At the GGA-PBEsol level, Zn at the symmetric tilt GB in hcp Ru with boundary plane (11-24) and tilt axis [1-100] (1.55 solute atoms per nm²) (remark: the same calculation in r2SCAN missed its lab check) shows an energy change on moving the solute from its most stable bulk Ru site to the most stable segregation site (negative if bound) of -0.75 eV.